First-principles data

- Cu (space group Fm-3m, no. 225), Bi solute atom at the (111) surface, vicinal (332) face without reconstruction, 11.7 Å terraces separated by close-packed B ledges (triangular microfacets), one Bi solute per 7.6 Å of ledge, replacing an outermost-layer Cu atom at the foot of the ledge: DFT (PBEsol) (remark: converged only to about 0.04 eV) work-function shift Δφ with respect to the clean surface 0.04 eV
- Al (space group Fm-3m, no. 225), N atom adsorption on the (111) surface, non-reconstructed (332) vicinal, 13.1 Å terraces separated by close-packed type-B steps with triangular microfacets, N occupying fcc step sites 8.5 Å apart along the step, each binding 2 Al on the step edge and 1 in the terrace: DFT (PBEsol) (remark: converged only to about 0.04 eV) work-function shift Δφ with respect to the clean surface 0.11 eV